Computed values

Calculations on electron-impact ion-pair formation from gas-phase ZrCl(OH)2 yielding ZrCl(OH)⁺ and OH⁻ with B2GP-PLYP-D3(BJ)//ωB97X-D3(BJ) (remark: not checked against measurements) yield a 0 K thermochemical threshold energy of 10.68 eV. With LDA on r2SCAN+rVV10 geometries, we obtain for a freestanding HfO2 membrane with (100) faces and 6 cation layers, derived from the monoclinic P21/c polymorph (NH3 coverage of 2 per 27 Å² on each side) (remark: not checked against measurements) a specific surface energy (mean of both faces, relative to the crystal and free NH3 at 0 K) of 0.09 J/m2, a formation energy relative to monoclinic P21/c bulk and gas-phase NH3 at 0 K of 25.6 meV per cation and a reaction energy per NH3 taken up by the bare film (negative if exothermic) of -1.651 eV. With r2SCAN+rVV10//PBE0-D3(BJ), we obtain for the gas-phase reaction Al(N(CH3)2)Br2 → Al(CH3NCH2)Br2 + H (remark: not checked against measurements) an enthalpy of reaction at 298 K of 363.9 kJ mol⁻¹. With r2SCAN+rVV10, we obtain for the reaction HfCp(OMe)3 → Hf(C5H5)(OMe)2* + OMe* (HfCp(OMe)3 = (cyclopentadienyl)trimethoxohafnium) on TiN(100) (clean surface) (1.16 nm² surface unit cell) (remark: not checked against measurements) a reaction energy to the adsorbed products, relative to the separated reactants of -2.68 eV. With HSE06 on r2SCAN geometries, we obtain for an In atom (bonded to 5 O and 1 H; to 6 O without the defect; 1.97 Å from the defect) at an O vacancy holding one H (charge -1; as H on metal; the missing O was bonded to 4 In; nearest metals Ga at 1.7 Å, In at 1.7 Å, In at 1.8 Å, In at 3.2 Å and Zn at 3.6 Å) in amorphous oxide with a metal composition of In:Ga:Zn = 4:1:1 (remark: such values missed their lab check, which had only other elements; a learned potential made the glass; it may ionize in a larger cell; metals trap two of the electrons, and in HSE06 such forms are almost never as stable as charge +1) a ¹¹⁵In quadrupolar coupling constant C_Q of -196 MHz. With r2SCAN on r2SCAN+rVV10 geometries, we obtain for a surface Ru atom (bonded to 9 Ru, and to Ni of the adsorbate; level with the adsorbate-free surface's top heavy atom) beside the adsorbed product of the step Ni(CO)4 → Ni(CO)3* + CO* on clean Ru(0001) (surface concentration Γ = 0.99 nm⁻²) (remark: the product may have lower forms) a Q_Bader of Ru (ground state) of -0.03 e and a Bader atomic charge q(Ru) in the core-hole final state, hole charge counted of -0.31 e. Calculations on the reaction O-H* + HfCp(NMe2)3 → O-Hf(C5H5)(NMe2)2* + HNMe2 (HfCp(NMe2)3 = (cyclopentadienyl)tris(dimethylamido)hafnium) at a full inhibitor layer of bis(dimethylamino)dimethylsilane (bound by SiMe2(NMe2)2 + H* → SiC4H12N* + C2H7N; 2.1 per nm²) on amorphous SiO2 with 4.1×10¹⁴ OH/cm² (1.45 nm² surface unit cell) with r2SCAN+rVV10 (remark: an unconfirmed saddle; one patch of a glass that a learned potential made; the slab has a lower form) yield a H–N distance between the reacting atoms in the transition state of 1.03 Å, a Hf–O distance between the reacting atoms in the transition state of 3.12 Å, an O–H distance between the reacting atoms in the transition state of 1.84 Å and a Hf–N distance between the reacting atoms in the transition state of 2.27 Å. Calculations on the second transition state in the aqueous cleavage of the Si-N bond of SiH(NH2)2-NHSiH3 (a cluster model of hydrogen-rich nitride or polysilazane) by OH⁻ (3 further explicit waters, etchant at 1 mol/L, associative path; at this point: H transfer) with ωB97M-V/SMD//B3LYP-D4 yield a Si–N(leaving group) Wiberg bond index of 0.44, an intrinsic atomic orbital (IAO) charge on the Si center of 1.48 e and a net atomic charge of the leaving N from IAO population analysis of -1.04 e. With CCSD(T)//ωB97X-D3(BJ), we obtain for the gas-phase electron–SbOF2 collision process yielding the SbF2⁺ fragment ion, a neutral O atom and 2 free electrons (remark: not checked against measurements) a 0 K thermochemical threshold energy of 11.76 eV. With r2SCAN+rVV10, we obtain for polar orthorhombic (Pca21) Hf0.5Zr0.5O2 with Ge on 6.25% of the cation sites (ε_biax = +2%, (111) film, one Hf15Zr15Ge2O64 SQS, monodomain, axes: 1 long, 3 along P (P = 0 in fluorite)) an unrelaxed-ion elastic constant C33 of 433 GPa. With HSE06 on r2SCAN geometries, we obtain for an In atom (bonded to 6 O; 3.72 Å from the defect) at an O vacancy (charge 0; the missing O was bonded to 4 In; nearest metals In at 1.8 Å, In at 2.0 Å, In at 2.6 Å, In at 3.0 Å and In at 3.7 Å) in amorphous-phase In2O3 (remark: such values missed their lab check, which had only other elements; a learned potential made the glass; it may ionize in a larger cell) a ¹¹⁵In quadrupolar coupling constant C_Q of 169 MHz. Calculations on the ligand transfer F* + TiCl4 → Cl* + TiFCl3, which hands Cl to a top Ga atom (originally bonded to 3 F and 2 O; already with 1 Cl in place of as many F) on fluorinated β-Ga2O3(010) with 11.6 F/nm² (surface unit cell of 1.37 nm²) with r2SCAN+rVV10 (remark: the ligand ends on another atom; the surface is metastable, as it has a lower form) yield a Cl-Ga distance in the product between the atoms that were meant to bond of 3.50 Å. Calculations on the W(CO)4/W(110) adsorption system with RPBE//rev-vdW-DF2 (remark: the same calculation in rev-vdW-DF2 missed its lab check) yield an E_form using solid W and CH4, H2O and H2 gases as references of 5.95 eV. With r2SCAN-D4//ωB97X-D3(BJ), we obtain for the gas-phase electron-impact dissociative ionization GeH2(NH2) + e⁻ → H⁺ + GeH(NH2) + 2e⁻ (remark: not checked against measurements) a 0 K thermochemical threshold energy of 15.44 eV. Calculations on N2* dissociation to 2 N* on Co(0001) with harmonic transition-state theory on optB88-vdW//rev-vdW-DF2 (remark: the same calculation in rev-vdW-DF2 missed its lab check on barriers) yield a log10 of the rate constant of the forward reaction in s⁻¹ at 200 °C of -5.8, a log10 of the rate constant of the forward reaction in s⁻¹ at 300 °C of -2.7, a log10 of the rate constant of the forward reaction in s⁻¹ at 400 °C of -0.5, a log10 of the reverse rate coefficient in s⁻¹ per surface site at 300 °C, for unit coverages of the reacting species of -5.6 and a log10 of the reaction probability per gas-surface collision at 300 °C of -13.3. With ωB97M-V/SMD//B3LYP-D4 with no outer waters, we obtain for aqueous [SbF2(OH)(H2O)2] (distorted square pyramidal, singlet) a highest occupied orbital eigenvalue εH of -10.187 eV, an E(LUMO) (may correspond to a diffuse state) of 0.783 eV, a gas-to-solution transfer energy (continuum solvent model) of -151.6 kJ mol⁻¹ and a total dipole moment of 13.25 D.